Computed values

When Pt_Si in beta-Si3N4 (charge +1, spin 1/2, about Cs symmetry, nucleus: Pt with 4 N at 1.84 to 2.00 Å, part of the defect and with the most spin) is calculated with r²SCAN on HSE06 geometries (remark: transition-metal guests' couplings missed their lab check; the orbital term is left out, and may be large; in a test radical the isotropic part was over 25% off the all-electron value), the axial ¹⁹⁵Pt hyperfine coupling b (A∥ = a + 2b) is 181 MHz. When Pt on Si's site in diamond cubic Si (space group Fd-3m) (charge +1, spin 1/2, about C3v symmetry, nucleus: Pt with 4 Si at 2.36 to 2.37 Å, part of the defect, 2.37 Å from the atom with the most spin) is calculated with PBEsol on HSE06 geometries (remark: transition-metal guests' couplings missed their lab check; the orbital term is left out, and may be large), the axial ¹⁹⁵Pt hyperfine coupling b (A∥ = a + 2b) is 214 MHz.